Computed values

Ru in place of one Si atom 4.4 Å below the Co/Si-terminated CoSi(100) surface by rev-vdW-DF2 => height of Ru above the clean surface's top atoms -4.31 Å, displacement of Ru from the lattice site 0.15 Å, distance from Ru to the nearest Co 2.48 Å, distance from Ru to the nearest Si 2.57 Å, Bader charge of Ru -0.25 e, largest displacement of a host atom 0.32 Å
zinc-blende BP, yttrium-on-boron substitution (YB), 1×10²⁰ cm⁻³ neutral defects, Y displaced from the lattice site after relaxation by PBEsol (partly with r²SCAN force constants) + T-matrix and Boltzmann transport (remark: the same calculation in r2SCAN missed its lab check; may not be converged in the phonon mesh; from a small supercell, whose images affect the defect strongly) => lattice thermal conductivity at 300 K (with only the defect's mass change) 156 W/(m K), lattice thermal conductivity at 300 K (with only the defect's force-constant change) 147 W/(m K)
an intermediate of the gas-phase protolysis Ru(EtCp)(dmpd) + HI → Ru(EtCp)I + Hdmpd, singlet, whose only reacting bonds are the old Ru-C and the new H-C; Hdmpd: 2,4-dimethyl-1,3-pentadiene, dmpd: 2,4-dimethylpentadienyl by ωB97X-D3(BJ) => entropy at 298 K and 1 bar relative to the separated reactants -149.8 J/(mol K), Ru-H distance (additional bond between the two reactants) 1.83 Å, Ru-H Mayer bond order (additional bond between the two reactants) 0.25, total Hirshfeld charge on the first reactant's atoms 0.61 e
non-crystalline Al2O3 with 7.2 surface OH groups per square nanometer, reaction O-[C3H9Si]* + MoO2Cl2 → O-MoOCl2(O[C3H9Si])* at a full inhibitor layer of (dimethylamino)trimethylsilane (bound by SiMe3(NMe2) + H* → SiC3H9* + C2H7N; 2.7 per nm²), surface cell area 1.11 nm² by ωB97M-V//r²SCAN+rVV10 (remark: not checked against measurements; one patch of a glass that a learned potential made; the slab has a lower form) => transition-state energy (relative to the separated reactants) 0.47 eV, activation barrier (from the adsorbed state) 1.16 eV, reaction energy (from the separated reactants to the adsorbed products) -1.29 eV
gaseous AsMe3, name: trimethylarsine by ωB97M-V//ωB97X-D3(BJ) => change in the cation's energy on relaxing from the neutral's geometry -0.64 eV
TaN [P-6m2], Ag migration by the interstitial mechanism by DFT-r2SCAN => Bader charge of Ag (in the lowest state) -0.65 e, magnetic moment of Ag (in the lowest state) 0.09 μB, relaxation volume (in the lowest state) 26.6 Å³, shortest Ag-N distance (in the lowest state) 2.00 Å, shortest Ag-Ta distance (in the lowest state) 2.42 Å
an isolated pair of neutral Ga and In atoms, lowest electronic state found, relative to the separate atoms by scalar-relativistic PBE0 (remark: not checked against measurements) => interaction energy (0.7 Å apart) 707.2 eV, interaction energy (0.8 Å apart) 436.7 eV, interaction energy (0.9 Å apart) 276.5 eV, interaction energy (1 Å apart) 172.7 eV, interaction energy (1.1 Å apart) 107.6 eV, interaction energy (1.2 Å apart) 67.84 eV
the gas-phase dissociative ionization e⁻ + MoO2Cl2(NHMe2) → MoO2Cl2⁺ + HNMe2 + 2 e⁻ by PBE0-D3(BJ)//ωB97X-D3(BJ) (remark: not checked against measurements) => thermochemical threshold energy at 0 K 12.39 eV